Computed values

Formula, Symmetry, Theory, Result
Ba2Au2Al6Si3, I4mm, r2SCAN meta-GGA, worst-axis ρ0λ 75.0 ×10⁻¹⁶ Ω m²
LaRuPd2Al4, R-3m, r2SCAN meta-GGA, worst-axis ρ0λ 41.7 ×10⁻¹⁶ Ω m²
La2Y2Mg, C2/m, r2SCAN meta-GGA, optical absorption per unit volume of a small spherical particle in water between 400 and 700 nm 18 μm²/μm³; optical absorption per unit volume of a small spherical particle in water between 700 and 1350 nm 4.3 μm²/μm³
ZrTi6Bi6, P6/mmm, r2SCAN meta-GGA, formation energy from the elements -0.30 eV atom⁻¹